| formula | space group | theory | result |
|---|---|---|---|
| Ca2CuO2Cl2 | I4/mmm | r2SCAN meta-GGA | distance to the next valence band of its spin 0.82 eV |
| Mg2Ga5 | I4/mmm | r2SCAN meta-GGA | absorption of a small sphere in water (400 to 700 nm) 6.6 μm²/μm³; absorption of a small sphere in water (700 to 1350 nm) 2.8 μm²/μm³ |
| PtCu₈Au₂ | Immm, orthorhombic | r2SCAN meta-GGA | colour CIELAB (L*) 83; colour CIELAB (a*) 1; colour CIELAB (b*) 6; colour CIELAB (C*) 6 |
| K3UI2Cl6 | C2/m | r2SCAN+U | electron density of states mass 13 m_e; effective density of conduction states at 300 K 1.2e+21 per cm³; distance to the next conduction band of its spin 0.00 eV; distance to the conduction bottom of the other spin 0.51 eV; hole mass 5.4 m_e; hole density of states mass 5.9 m_e |
| Y₃HfRu₄ | P4/mmm, tetragonal | r2SCAN meta-GGA | states at Fermi level with spin-orbit coupling 0.52 per eV per atom; cohesive energy with spin-orbit coupling 5.77 eV/atom |
| Mn₂NbSi | Fm3̄m, cubic | r2SCAN meta-GGA | reflectance (450 nm) 53 %; reflectance (550 nm) 49 %; reflectance (633 nm) 46 %; reflectance (650 nm) 46 % |
| Ba₂Zn₅Sn | Cmcm, orthorhombic | r2SCAN meta-GGA | net moment 0.05 μB/atom |
| La2Au3Zn4In | P-4m2 | r2SCAN meta-GGA | states at the Fermi level per eV per atom of its element (La 5d) 1.33; states at the Fermi level per eV per atom of its element (La 4f) 0.14; states at the Fermi level per eV per atom of its element (Au 5d) 0.084; states at the Fermi level per eV per atom of its element (Zn 3d) 0.010; states at the Fermi level per eV per atom of its element (In 5s) 0.056; states at the Fermi level per eV per atom of its element (In 5p) 0.61 |
| CaAlGe | Pnma, orthorhombic | r2SCAN meta-GGA | theoretical band gap 0.00 eV |
| PtGa₂Al₈ | C2/m, monoclinic | r2SCAN meta-GGA | mean Bader charge (Pt) -4.34 e; mean Bader charge (Ga) -1.30 e; mean Bader charge (Al) 0.87 e |
| HfPd₆Ga | P4/mmm, tetragonal | r2SCAN meta-GGA | states at the Fermi level per eV per atom of its element (Hf 5d) 0.21; states at the Fermi level per eV per atom of its element (Pd 4d) 0.23; states at the Fermi level per eV per atom of its element (Ga 4s) 0.033; states at the Fermi level per eV per atom of its element (Ga 4p) 0.15 |
| Li3ErY2Te6 | C2/m | r2SCAN+rVV10 | hole mass (normal to the ab plane) 0.34 m_e; hole mass (along b) 0.93 m_e; hole mass (along a) 0.95 m_e |